Calculated properties

Compound; Symmetry; System; Theory; Result
ordered In0.625Al0.125Ga0.25P0.125As0.875; No. 6; (100) biaxial strain, ε = -3%; r²SCAN; computed minimum direct energy gap 0.490 eV
C10H8N2S2; No. 14; P = 4 GPa; HSE06+D3; "computed minimum direct energy gap 3.439 eV; direction-averaged hole mass m_h (harmonic mean) 1.170 mₑ"
C18H14O2Se2; No. 2; (001) biaxial strain, ε = -1.5%; HSE06+D3; "computed minimum direct energy gap 1.686 eV; strain-induced change in total energy 0.438 meV/atom; mean in-plane stress (negative in compression) -0.238 GPa"
H8TiN2F6; No. 164; -; HSE06+D3; computed minimum direct energy gap 7.193 eV